{"formula": "bare Si(100), with buckled dimers (p(2×2))", "case": "surface Si atom (bonded to 3 Si, and to Al of the adsorbate; 0.3 Å below the adsorbate-free surface's top heavy atom) beside reacted AlMeCl2 (split into AlCl2 (on Si) and CH3 (on Si)), coverage 0.85 per nm²", "xc": "r2SCAN ΔSCF on r2SCAN+rVV10 geometries", "remark": "its lab check passed, but had no case like this; other products may be lower", "core-level Si 2p3/2 binding energy (from the vacuum level of the adsorbate-free surface, calibrated to one measured line) [eV]": 104.36, "core-level Si 2p3/2 binding-energy shift (relative to the substrate's own line) [eV]": 0.11, "initial-state part of the Si 2p3/2 shift (relative to the substrate's own line) [eV]": 0.05, "final-state (screening) part of the Si 2p3/2 shift (relative to the substrate's own line) [eV]": 0.06}